DFT results

[PBEsol] tetragonal (P42/nmc) HfO2, clamped to the polar phase's (111) plane at +1% biaxial strain, in its own lowest orientation (remark: the same calculation in r2SCAN+rVV10 missed its lab check): total energy difference with respect to the Pca2_1 ferroelectric film = 72.0 meV per formula unit